crystal	symmetry	case	method	remark	result
lithium calcium yttrium bromide LiCaYBr6	P-31c	O substituting for Br	r2SCAN+rVV10 with HSE06 band edges	-	zero phonon line (electron capture at charge 0) 3.89 eV; relaxation energy (electron capture at charge 0) 1.28 eV; mean phonon energy (electron capture at charge 0) 32 meV; lower bound on the Huang Rhys factor (electron capture at charge 0) 40.0; classical barrier to nonradiative capture (electron capture at charge 0) 1.34 eV; emission peak if radiative (electron capture at charge 0) 2.61 eV
calcium tantalum oxide Ca2Ta2O7	C2/m	Ta antisite on the Ca site	r2SCAN with HSE06 band edges	-	zero phonon line (hole capture at charge +2) 3.85 eV; relaxation energy (hole capture at charge +2) 0.95 eV; mean phonon energy (hole capture at charge +2) 86 meV; lower bound on the Huang Rhys factor (hole capture at charge +2) 11.0; classical barrier to nonradiative capture (hole capture at charge +2) 2.23 eV; emission peak if radiative (hole capture at charge +2) 2.91 eV
lutetium niobium oxide LuNbO4	P2/c	Lu vacancy	r2SCAN with HSE06 band edges	further charges may be stable	zero phonon line (electron capture at charge 0) 3.58 eV; relaxation energy (electron capture at charge 0) 1.26 eV; mean phonon energy (electron capture at charge 0) 72 meV; lower bound on the Huang Rhys factor (electron capture at charge 0) 17.5; classical barrier to nonradiative capture (electron capture at charge 0) 1.07 eV; emission peak if radiative (electron capture at charge 0) 2.32 eV
Lu2 O5 Si1	P2_1/c	As substituting for Si	r2SCAN with HSE06 band edges	-	zero phonon line (hole capture at charge -1) 3.33 eV; relaxation energy (hole capture at charge -1) 1.54 eV; mean phonon energy (hole capture at charge -1) 50 meV; lower bound on the Huang Rhys factor (hole capture at charge -1) 30.8; classical barrier to nonradiative capture (hole capture at charge -1) 0.52 eV; emission peak if radiative (hole capture at charge -1) 1.79 eV